* H2ZnO2 (space group P-3m1), sheet, 4 layers: PBE+D3(BJ) calculated minimum direct band gap 2.407 eV
* Cd2ZnTe3 (space group P3m1), (11-20) slab, film 6.8 angstroms in thickness: DFT (PBE) conduction band minimum below the vacuum level 3.76 eV
* Mo4SSe7 (space group P3m1), W substituting for Mo (site 2 of 4), 1 in 12: PET-OMat-S+D3(BJ) (machine-learned potential) energy of substitution 0.39 eV
* CdBiS2Br (space group C2/m), (100) slab, film 19.9 angstroms in thickness: r2SCAN meta-GGA ionization potential 5.24 eV